Calculated properties

A neutral native Al interstitial in CaPtAuAl₂ (space group P4/nmm) (30-atom host supercell) was studied in r2SCAN, where its electronic DOS in a window of about ±0.4 eV centered on the Fermi energy equals 0.414 states/eV per atom. A neutral vacancy on the Cu sublattice in Ba₃RuCu₂O₉ (space group P3̄m1) (30-atom host supercell) was studied in WC, where its electronic DOS in a window of about ±0.4 eV centered on the Fermi energy equals 0.593 states/eV per atom and its largest on-site spin moment equals 0.762 Bohr magnetons. Within r2SCAN, a neutral Al vacancy (next to 6 Al, 2 Pt and 6 Rh) in Rh5PtAl6 (space group Cmmm) (36-atom cell) is found to have an electronic DOS in a window of about ±0.4 eV centered on the Fermi energy of 0.271 states/eV per atom. Within HSE06, NbWMo₂ (space group Fm3̄m) is found to have an electronic DOS in a window of about ±0.4 eV centered on the Fermi energy of 0.387 states/eV per atom. Within OFR2, Si₄C (space group Imm2) is found to have an electronic DOS in a window of about ±0.4 eV centered on the Fermi energy of 0.065 states/eV per atom. Within rVV10, substitutional Sb on the Se site (4-fold site) in Te₃Se₄ (space group C2/m) (site fraction 1/20) is found to have an electronic DOS in a window of about ±0.4 eV centered on the Fermi energy of 0.324 states/eV per atom. Within HSE06, ThSi2-type YSi₂ is found to have an electronic DOS in a window of about ±0.4 eV centered on the Fermi energy of 0.323 states/eV per atom. Within HSE06, substitutional Pb on the Pt site (site 2 of 2) in Pt₂Cu₄Al₉ (space group R3) (site fraction 1/4) is found to have an electronic DOS in a window of about ±0.4 eV centered on the Fermi energy of 0.233 states/eV per atom. Mo₂V₂S₅Se₃ (space group Pm) was studied in r2SCAN+D3(BJ), where its electronic DOS in a window of about ±0.4 eV centered on the Fermi energy equals 0.496 states/eV per atom. Within PBEsol, substitutional Y on the Hf site (12-fold site) in Hf₄ZrRh (space group P4/mmm) (with 6.25% yttrium) is found to have an electronic DOS in a window of about ±0.4 eV centered on the Fermi energy of 1.069 states/eV per atom. Within LDA, InBPAs (space group Pmm2) is found to have an electronic DOS in a window of about ±0.4 eV centered on the Fermi energy of 0.116 states/eV per atom. Bi substituting for Cu in MgCu2O3 (space group Pmmn) (25% Bi) was studied in r2SCAN, where its electronic DOS in a window of about ±0.4 eV centered on the Fermi energy equals 0.346 states/eV per atom. Within LDA, a neutral vacancy on the Ag sublattice (site 1 of 4) in Ag₇In₃ (space group P1̄) (30-atom host supercell) is found to have an electronic DOS in a window of about ±0.4 eV centered on the Fermi energy of 0.308 states/eV per atom. Within r2SCAN+rVV10+SOC, Ni substituting for Ru in Sc3Ru2Cu (space group P4/mmm) (12.5% Ni) is found to have an electronic DOS in a window of about ±0.4 eV centered on the Fermi energy of 0.520 states/eV per atom. Substitutional Pb on the Au site (site 4 of 4) in Ba₂Au₅As₃ (space group C222) (site fraction 1/15) was studied in r2SCAN, where its electronic DOS in a window of about ±0.4 eV centered on the Fermi energy equals 0.344 states/eV per atom. Substitutional I on the Te site (site 2 of 3) in Pt₄S₂Se₃Te₃ (space group Pm) (with 16.7% iodine) was studied in HSE06+D3(BJ) (remark: doubtful: it relaxed to a cell whose proportions differ from the given one's by over 8%), where its electronic DOS in a window of about ±0.4 eV centered on the Fermi energy equals 0.244 states/eV per atom.